(10-10) face of GaN with no preadsorbed species, etch step CHF3(g) → CF2 (near the surface, with no covalent bond to it) + F (on 1 Ga) + H (on 1 N) (CHF3 breaking its C-F bond), lateral cell size: 0.99 nm²
functional: r²SCAN+rVV10
remark: other bonds change too; charges from the smooth valence density
transition-state Bader charge summed over all atoms of the incoming gas: -0.16 e